Calculated properties

PBEsol predicts that VScSi (P4/nmm) has a ΔH_f of -0.68 eV atom⁻¹.